First-principles data

DyFe2B2 (space group I4/mmm) by r²SCAN => average Dy Bader charge 1.64 e, average Fe Bader charge 0.15 e, average B Bader charge -0.97 e
Ti5AlGe3 (space group P63/mcm) by r²SCAN => average Ti Bader charge 1.07 e, average Al Bader charge -0.52 e, average Ge Bader charge -1.60 e
MgAu5Zn2 intermetallic (space group Fmm2, #42) by r²SCAN => average Mg Bader charge 1.64 e, average Au Bader charge -0.55 e, average Zn Bader charge 0.55 e
ScMnPt2 intermetallic (space group Pmmm, #47) by r²SCAN => average Sc Bader charge 1.68 e, average Mn Bader charge 0.94 e, average Pt Bader charge -1.31 e
BaCo(PO4)2 (space group R-3, #148) by r²SCAN+U => average Ba Bader charge 1.71 e, average Co Bader charge 1.82 e, average P Bader charge 3.86 e, average O Bader charge -1.41 e
magnesium chromium vanadium oxide Mg6CrVO8 (space group P4/mmm, #123) by r²SCAN+U => average Mg Bader charge 1.75 e, average Cr Bader charge 1.40 e, average V Bader charge 1.47 e, average O Bader charge -1.67 e
La4AgGa intermetallic (space group P4/mcc, #124) by r²SCAN => average La Bader charge 0.53 e, average Ag Bader charge -0.93 e, average Ga Bader charge -1.17 e
Mn2Pd2Au5 (space group Cc) by r²SCAN => average Mn Bader charge 1.03 e, average Pd Bader charge -0.16 e, average Au Bader charge -0.35 e
Y5O4(SeO3)2Cl3 (space group C2/m, #12) by r²SCAN => average Y Bader charge 2.26 e, average Se Bader charge 2.14 e, average Cl Bader charge -0.78 e, average O Bader charge -1.32 e
potassium americium oxide K6AmO6 (space group R-3, #148) by r²SCAN => average K Bader charge 0.81 e, average Am Bader charge 2.46 e, average O Bader charge -1.22 e
barium gold germanide Ba2Au3Ge (space group Pmm2, #25) by r²SCAN => average Ba Bader charge 1.35 e, average Au Bader charge -0.79 e, average Ge Bader charge -0.35 e
C13H20Br2O5 (space group P1, #1) by r²SCAN+rVV10 => average C Bader charge 0.35 e, average H Bader charge 0.08 e, average O Bader charge -1.15 e, average Br Bader charge -0.18 e
LaI2Br (space group Cmcm, #63) by r²SCAN+rVV10 => average La Bader charge 1.91 e, average I Bader charge -0.62 e, average Br Bader charge -0.67 e
nickel gallium sulfide NiGa2S4 (space group C2, #5) by r²SCAN => average Ni Bader charge 0.82 e, average Ga Bader charge 1.31 e, average S Bader charge -0.86 e
Cs4CuGe2O7 (space group P-1) by r²SCAN+U => average Cs Bader charge 0.86 e, average Cu Bader charge 1.06 e, average Ge Bader charge 2.38 e, average O Bader charge -1.32 e
Nb2Co2AlBi intermetallic (space group I-42d, #122) by r²SCAN => average Nb Bader charge 1.06 e, average Co Bader charge -1.69 e, average Al Bader charge 1.61 e, average Bi Bader charge -0.37 e
Zr2CuGa3 intermetallic (space group Cm, #8) by r²SCAN => average Zr Bader charge 1.38 e, average Cu Bader charge -0.69 e, average Ga Bader charge -0.69 e
Zr6ZnGa2 intermetallic (space group P-62m, #189) by r²SCAN => average Zr Bader charge 0.89 e, average Zn Bader charge -1.83 e, average Ga Bader charge -1.75 e
V2Ir2GeSi (space group Pm, #6) by r²SCAN => average V Bader charge 1.31 e, average Ir Bader charge -1.71 e, average Ge Bader charge 0.16 e, average Si Bader charge 0.65 e
lithium chromium osmium oxide Li4CrOsO6 (space group C2, #5) by r²SCAN+U => average Li Bader charge 0.90 e, average Cr Bader charge 1.84 e, average Os Bader charge 2.24 e, average O Bader charge -1.28 e
Li2SrSiO4 (space group P3121, #152) by r²SCAN => average Li Bader charge 0.89 e, average Sr Bader charge 1.62 e, average Si Bader charge 3.29 e, average O Bader charge -1.67 e
strontium yttrium titanium oxide Sr4YTi5O15 (space group C2/m, #12) by r²SCAN+U => average Sr Bader charge 1.63 e, average Y Bader charge 2.29 e, average Ti Bader charge 2.32 e, average O Bader charge -1.36 e
Ca5BC4Cl3 (space group Cmcm, #63) by r²SCAN => average Ca Bader charge 1.51 e, average B Bader charge 1.63 e, average C Bader charge -1.65 e, average Cl Bader charge -0.85 e
CaLaZn4 intermetallic (space group Immm, #71) by r²SCAN => average Ca Bader charge 1.39 e, average La Bader charge 1.35 e, average Zn Bader charge -0.69 e
rubidium indium antimonide RbInSb (space group C2/m, #12) by r²SCAN+rVV10 => average Rb Bader charge 0.74 e, average In Bader charge 0.22 e, average Sb Bader charge -0.96 e
TiCu6Zn intermetallic (space group C2/m, #12) by r²SCAN => average Ti Bader charge 1.40 e, average Cu Bader charge -0.27 e, average Zn Bader charge 0.23 e
ThCuSi (space group P-6m2) by r²SCAN => average Th Bader charge 1.73 e, average Cu Bader charge -0.76 e, average Si Bader charge -0.97 e
C15 ScCo2 by r²SCAN => average Sc Bader charge 1.47 e, average Co Bader charge -0.73 e
C9H15NO4 (space group P-1, #2) by r²SCAN+rVV10 => average C Bader charge 0.51 e, average H Bader charge 0.09 e, average O Bader charge -1.21 e, average N Bader charge -1.07 e
lithium scandium plutonium selenide Li3Sc2PuSe6 (space group C2/m, #12) by r²SCAN => average Li Bader charge 0.91 e, average Sc Bader charge 1.81 e, average Pu Bader charge 1.72 e, average Se Bader charge -1.34 e
Ta2Ni3Al intermetallic (space group P63/mmc, #194) by r²SCAN => average Ta Bader charge 0.83 e, average Ni Bader charge -1.11 e, average Al Bader charge 1.67 e
Cs2OsO2Br4 (space group I4/mmm, #139) by r²SCAN+rVV10 => average Cs Bader charge 0.86 e, average Os Bader charge 1.91 e, average O Bader charge -0.82 e, average Br Bader charge -0.50 e